Calculated properties

1. monoclinic HfO2 (P21/c), Zr on Hf's site next to interstitial H, net spin 1 μB at charge 0 and 0 μB at charge -1, in a metastable form at charge 0: HISS + one-dimensional multiphonon theory with HSE06 coupling (remark: one charge is never the lowest (negative U); one vibration describes it poorly; the host also self-traps holes; other routes probably dominate; near or past the s-wave limit, so it only shows fast capture; depends on where the coupling is taken; such values missed their lab check badly, and real capture can be far faster) direct multiphonon hole capture cross-section at 300 K, charge state -1 1.4e-17 cm²
2. alpha-GaN, Vac_Ga–Sc_Ga pair, net spin 2 μB at charge +1 and 3 μB at charge 0: HSE06 + one-dimensional multiphonon theory (remark: may be a broken-symmetry spin state; the spin is unsure; the pair isn't bound at some charges; other routes probably dominate; such values missed their lab check badly, and real capture can be far faster) direct multiphonon hole capture cross-section at 300 K, charge state 0 4.1e-17 cm², direct multiphonon hole capture cross-section at 150 K, charge state 0 6e-17 cm², direct multiphonon hole capture cross-section at 450 K, charge state 0 3.1e-17 cm², direct multiphonon hole capture coefficient at 300 K for the defect in charge state 0 4.1e-10 cm³/s, activation energy of the hole capture cross section near 300 K for charge state 0 -0.02 eV